{"compound": "Lu2OF4", "space_group": "P42/m, no. 84", "method": "HSE", "computed band gap E_g [eV]": 6.86}
{"compound": "NaLa12Sn2VO24", "space_group": "P1, no. 1", "method": "HSE", "computed band gap E_g [eV]": 3.19}
{"compound": "magnesium cadmium zinc sulfide (MgCdZn2S4)", "space_group": "Pmm2, no. 25", "method": "HSE", "computed band gap E_g [eV]": 3.07}
{"compound": "ScPaHf23Si7O64", "space_group": "P1", "method": "HSE", "computed band gap E_g [eV]": 4.89}
{"compound": "lead cadmium iodide (PbCdI4)", "space_group": "I41/a, no. 88", "method": "r²SCAN+rVV10", "computed band gap E_g [eV]": 2.64}
{"compound": "GaClF2", "space_group": "C2/m, no. 12", "method": "HSE06+D3", "computed band gap E_g [eV]": 5.55}
{"compound": "NH4In4I5", "space_group": "P-4, no. 81", "method": "r²SCAN+rVV10", "computed band gap E_g [eV]": 1.72}
{"compound": "CaGd2BeAl2Si2O12", "space_group": "I41/acd, no. 142", "method": "HSE", "computed band gap E_g [eV]": 5.34}
{"compound": "rubidium sodium dysprosium oxide (RbNaDy2O4)", "space_group": "P63/mmc, no. 194", "method": "HSE", "remark": "4f levels left out", "computed band gap E_g [eV]": 5.49}
{"compound": "CsLa8Au2Ge2As5Te2", "space_group": "P-3m1", "method": "r²SCAN+rVV10", "computed band gap E_g [eV]": 0.00}
{"compound": "titanium tin tungsten oxide (Ti15Sn4WO40)", "space_group": "P-1, no. 2", "method": "r²SCAN", "computed band gap E_g [eV]": 0.00}
{"compound": "BaAg2SiS4", "space_group": "I-42m, no. 121", "method": "DD-RSH-CAM with spin-orbit coupling", "computed band gap E_g [eV]": 2.59, "observed": "band gap 2.2 eV (tetragonal)"}